Compound & Case & Method & Remark & Result \\
\hline
gaseous cyclo[C(O)CH2CHCHCHCHCHCH] & 10 Pa diluted in 100 Pa N2 & unimolecular rate theory on PBE0-D3(BJ) & the same calculation in ωB97M-V missed its lab check on main-group rates; faster routes may be missing; a species has a lower, rearranged form & log10 of an upper bound on the total one-step unimolecular decomposition rate in s⁻¹ (100 °C) -31.4; log10 of an upper bound on the total one-step unimolecular decomposition rate in s⁻¹ (200 °C) -21.3; log10 of an upper bound on the total one-step unimolecular decomposition rate in s⁻¹ (300 °C) -14.7; log10 of an upper bound on the total one-step unimolecular decomposition rate in s⁻¹ (400 °C) -10.0; temperature at which an upper bound on the total one-step unimolecular decomposition rate reaches 0.01 s⁻¹ 690 °C \\
bare Si(100), with buckled dimers (p(2×2)) & C atom (in C2H6Pt; bonded to 3 H and Pt; one of 2 alike) of reacted Pt(MeCp)Me3 (split into C8H13Pt (on Si) and CH3 (on Si)), coverage 0.85 per nm² & HSE06 ΔSCF on r2SCAN+rVV10 geometries & its lab check passed, but had no case like this; other products may be lower & core-level C 1s binding energy (from the vacuum level of the adsorbate-free surface, calibrated to one measured line) 288.70 eV \\
breaking of the Sn-O bond in a cluster model of SnO2, Sn(OH)3-OSn(OH)3, by HF with H3O⁺ participation in the aqueous phase & 3 additional explicit water molecules, 1 M preassociated etchant, incoming ligand binds to the metal first & ωB97M-V/C-PCM//B3LYP-D4 & this method missed its lab check; the metal has fewer neighbors than in many solids, so may react far more easily than its film; the metal may hold too few waters; ωB97M-V's barriers on metals are below measured ones; forms with a further bridge, which can be much lower, were left out & Gibbs energy barrier at 25 °C (largest rise from the reactants or any minimum reached first) 46.1 kJ/mol; log10 of the Eyring rate per bond in s⁻¹ (25 °C, 1 mol/L of preassociated etchant) 4.7 \\
amorphous HfO2 surface bearing 6.7 OH groups per nm² & (cyclopentadienyl)tris(dimethylamido)hafnium adsorbed on a full inhibitor layer of acetylacetone (enol) (bound by Hacac + OH* → C5H7O2* + H2O; 3.3 per nm²), 1.19 nm² surface unit cell & transition-state theory on r2SCAN+rVV10 & not checked against measurements; one patch of a glass that a learned potential made; with estimated vibrations & log10 of the rate constant of molecular desorption in s⁻¹ (150 °C) 11.7 \\
Au self-diffusion in bulk fcc Au & - & DFT (PBEsol) & the same calculation in r2SCAN missed its lab check & formation energy of the Au vacancy 0.62 eV; formation energy of the Au self-interstitial 3.86 eV \\
bond scission of adsorbed Ti(CH3)Cl that gives TiCl* and CH3* on Si-terminated C54-type TiSi2(111) & - & rev-vdW-DF2 & this method missed its lab check & activation barrier from the adsorbed reactant 0.08 eV \\
conversion of MoO(OH)Br2* and H* into MoOBr2* and H2O* over the silicon-terminated (10-11) facet of hexagonal MoSi2 & - & RPBE//rev-vdW-DF2 & only an estimate, as no saddle converged & activation barrier from the separately adsorbed reactants 1.21 eV \\
gas-phase reaction InH2(CF3) → InH + CHF3 & - & PBE0-D3(BJ) & not checked against measurements & reaction enthalpy at 298 K -31.6 kJ/mol; reaction entropy at 298 K and 1 bar 111 J/(mol K) \\
the gas-phase reaction TaCl4 → TaCl3 + Cl & - & a collision-limit estimate on ωB97M-V//PBE0-D3(BJ) with Lindemann falloff & not checked against measurements; spin-contaminated; a ground state's spin is unsure & log10 of an upper bound on the rate constant in s⁻¹ (300 °C, in 100 Pa of N2) -21.8 \\
decomposition of adsorbed Co(CH2CHCH)(CO)3 to adsorbed Co(CO)3 and adsorbed CH2CHCH on the Co(0001) surface & - & optB88-vdW//rev-vdW-DF2 & this method puts whole depositions too far uphill; a ligand is bound by another atom than usual & reaction energy (each species adsorbed separately) -0.14 eV \\
amorphous mixed oxide of indium, gallium and zinc in the atomic proportions 1:1:2 & In atom (bonded to 6 O at 2.09 to 2.31 Å), pristine, quenched model 1 & r2SCAN with semicore states & such values missed their lab check, which had only other elements; a learned potential made the glass; the sign means little, as η is near 1 & quadrupole coupling C_Q of ¹¹⁵In 247 MHz \\
t-tellurium & C at an interstitial site & r2SCAN+rVV10 with HSE06 band edges & an unsure finite-size correction; a lower state may be missing; a charge may not be stable; this method missed its lab check on levels & zero phonon line (electron capture at charge +1) 0.36 eV; relaxation energy (electron capture at charge +1) 0.14 eV; mean phonon energy (electron capture at charge +1) 16 meV; lower bound on the Huang Rhys factor (electron capture at charge +1) 8.5; classical barrier to nonradiative capture (electron capture at charge +1) 0.09 eV; emission width at 300 K (electron capture at charge +1) 0.20 eV \\
body-centered cubic molybdenum & single-crystalline, specularity parameter p = 0, average over crystal orientations & PBEsol + a Boltzmann size-effect model & - & thin-film resistivity at 295 K (5 nm thick) 10.9 μΩ cm; thin-film resistivity at 295 K (10 nm thick) 8.13 μΩ cm; thin-film resistivity at 295 K (20 nm thick) 6.64 μΩ cm; thin-film resistivity at 295 K (50 nm thick) 5.73 μΩ cm \\
clean W(110) & reaction [C4H12NSi]* + Mo(NtBu)2(NMe2)2 → NMe2* + [C4H12NSi]Mo(NtBu)2(NMe2)* (Mo(NtBu)2(NMe2)2 = bis(tert-butylimido)bis(dimethylamido)molybdenum) at a full inhibitor layer of bis(dimethylamino)dimethylsilane (bound by SiMe2(NMe2)2 → SiC4H12N* + C2H6N*; 1.3 per nm²), 10 Pa gas pressure, 1.48 nm² cell & transition-state theory on optB88-vdW//r2SCAN+rVV10 & not checked against measurements; a higher saddle may lie on the way; with estimated vibrations & log10 of the rate constant of the reaction from the adsorbed state in s⁻¹ (250 °C) -23.3 \\
atomic N adsorbed on fluorinated wurtzite ZnO(10-10), with 11.9 F per nm² & adsorbate density 0.75 nm^-2 & r2SCAN+rVV10 & the surface is metastable, as it has a lower form; a bond of the surface opens & net Bader charge on the adsorbate -0.60 e; vacuum level shift on adsorption -0.09 eV; magnitude of the adsorbate's Hirshfeld spin moment 0.40 μB \\
Re on W's site beside an adatom of H in free-standing monolayer 2H-WSe2 & - & HSE06 hybrid DFT & the same atoms are lower as another defect; not checked against measurements & binding energy (positive if they attract) (between neutral defects) 1.02 eV \\